Simulation summary

Crystal	Symmetry	Method	Theoretical gap between filled and empty bands at the mesh's k-points, which can be wider than the band gap (0 if under 0.1 eV) [eV]
LaMnWO6	Cc	r2SCAN	1.03
ScV₃CoO₈	Cc	r2SCAN	0.42
Mg2CdCo2O5	P1	r2SCAN	1.31
BaMn₃O₆	C2/m	PBE+U	0.00